Computed values

When ZrNbCAs (space group No. 156) is calculated with DFT (r2SCAN), the mass density is 7.356 g cm⁻³, the mean NN distance is 2.385 Å, the lattice parameter along the a axis is 3.395 Å and the cell length c is 24.52 Å. When Ti2MnRh2NiGa2 (space group No. 115) is calculated with DFT (r2SCAN), the mass density is 8.700 g cm⁻³, the mean NN distance is 2.568 Å, the lattice parameter along the a axis is 4.188 Å, the cell length c is 6.036 Å and the average nearest-neighbor distance at the 14-coordinate Ni site is 2.762 Å. We ran DFT (r2SCAN) on Ru4Ni5 (space group I4/mmm) and found that its mass density is 10.80 g cm⁻³, its mean NN distance is 2.537 Å, its lattice parameter along the a axis is 7.650 Å, its cell length c is 3.667 Å and its average nearest-neighbor distance at the 12-coordinate Ru site is 2.569 Å. When Hf5Rh (space group No. 12) is calculated with DFT (r2SCAN), the mass density is 13.50 g cm⁻³, the mean NN distance is 2.835 Å, the lattice parameter along the a axis is 10.76 Å, the unit-cell edge length b is 3.284 Å, the cell length c is 7.378 Å and the cell angle beta (conventional cell) is 110.1 degrees. When Ti3Ni2Cu (space group No. 164) is calculated with DFT (r2SCAN), the mass density is 6.545 g cm⁻³, the mean NN distance is 2.535 Å, the lattice parameter along the a axis is 4.207 Å, the cell length c is 5.371 Å and the average nearest-neighbor distance at the 14-coordinate Ni site is 2.837 Å. When ZnGeSb (space group No. 164) is calculated with DFT (r2SCAN), the mass density is 5.355 g cm⁻³, the mean NN distance is 2.579 Å, the lattice parameter along the a axis is 4.395 Å, the cell length c is 9.630 Å and the average nearest-neighbor distance at the 4-coordinate Zn site is 2.681 Å. When BiInSb2Te6 (space group C2) (C2 order with 54% unlike pairs) is calculated with DFT-PBEsol, the mass density is 7.121 g cm⁻³, the mean NN distance is 3.080 Å, the lattice parameter along the a axis is 7.823 Å, the unit-cell edge length b is 22.51 Å, the cell length c is 7.500 Å and the cell angle beta (conventional cell) is 109.7 degrees. We ran DFT (r2SCAN) on NiMo2Si2 (space group C2/m) and found that its mass density is 7.698 g cm⁻³, its mean NN distance is 2.309 Å, its lattice parameter along the a axis is 9.683 Å, its unit-cell edge length b is 3.521 Å, its cell length c is 8.887 Å and its cell angle beta (conventional cell) is 119.1 degrees.